HSE06 hybrid DFT run on Ba4Ga2GeIr4Si (space group #107) finished: cell volume per atom = 27.2 Å3/atom
rev-vdW-DF2 run on N2O2Pt (space group #166), -2.4% [1-100] uniaxial strain finished: threshold energy for strong absorption (10 per micrometer) = 2.231 eV, reflectance (589 nm) = 26.57 %, real refractive index (589 nm) = 3.116, imaginary part of the refractive index at 589 nm = 0.181, real refractive index (193 nm) = 1.553, imaginary part of the refractive index at 193 nm = 1.051
r2SCAN meta-GGA run on RuPtP (space group F-43m), +0.5% biaxial strain in the (110) plane finished: ρ = 12.49 g/cc, average nearest-neighbor distance = 2.409 Å, minimum first-shell coordination distance d_min of Pt = 2.411 Å, d_max from Pt to its first coordination shell = 2.423 Å, out-of-plane strain ε_⊥ for the (110) orientation = -0.525 %
GGA-PBEsol run on CuSeTl (space group #194) finished: bulk modulus K = 50 GPa